Simulation summary

compound  method  remark  Eth (thermochemical, 0 K) [eV]
the gas-phase ion-pair formation e⁻ + Mo(CO)(NH3) → Mo(CO)⁻ + NH3⁺ + e⁻  CCSD(T)//ωB97X-D3(BJ)  not checked against measurements; a ground state's spin is unsure  10.29